DFT results

| Crystal | System | Theory | Remark | Result |
|---|---|---|---|---|
| interstitial C near the interface of Al2O3 on 4H-SiC(0001) | 4.0 Å into the amorphous Al2O3 from interface 2, the C face, (000-1), of 4H-SiC against Al2O3, bonded to 1 Al + 2 O at charge +2, bonded to 5 Al at charge -4 | TASK | one site in one model; includes a wider rearrangement of the stack; not converged with the cell's size; its depth differs with its charge; the same calculation in HSE06 missed its lab check | effective Hubbard correlation energy U of the defect at charge 0 3.63 eV; effective Hubbard correlation energy U of the defect at charge -1 -2.09 eV; effective Hubbard correlation energy U of the defect at charge -2 0.60 eV |
| boundary diffusion of Cu along the commensurate (coincidence) Rh(111)/3C-SiC(111) interface, Si termination | matched at 4:3 surface cells, rotated by 30°, SiC strained by 0.7% and 0.7% | PBEsol | the same calculation in r2SCAN missed its lab check; an idealized interface | diffusion barrier of the Cu_RhV_Rh pair along [-101] 1.56 eV; diffusion barrier of the Cu_RhV_Rh pair along [1-21] 1.56 eV |
| amorphous 3:1:1 indium-gallium-zinc oxide | Ga atom (with a share of the trapped electrons; neighbours O at 1.87, 1.91 and 1.95 Å; nearest metal In at 2.63 Å; 1.64 Å from the defect) at an O vacancy with one H 4.0 Å away (charge -1; as H on metal; the missing O was bonded to 2 In and 2 Zn; the metals nearest to the vacant site are Ga at 1.6 Å, In at 1.6 Å, Zn at 2.1 Å, Ga at 3.2 Å and Zn at 3.4 Å) | HSE06 on r2SCAN geometries | such values missed their lab check; a learned potential made the glass; it may ionize in a larger cell; metals trap two of the electrons, and in HSE06 such forms are almost never as stable as charge +1 | gallium-71 quadrupolar coupling C_Q -19.6 MHz; EFG asymmetry parameter η 0.59 |
| the second transition state in the aqueous cleavage of the Si-O bond of Si(OH)3-OSi(CH3)3 (a cluster model of a silylated oxide or low-k film) by water (helped by H3PO4) | 3 further explicit waters, etchant at 1 mol/L, associative path; at this point: 2 H transfers | B3LYP-D4/C-PCM | - | length of the Si–O bond to the leaving group 1.825 angstrom; imag. freq. (abs. value) 670 cm⁻¹ |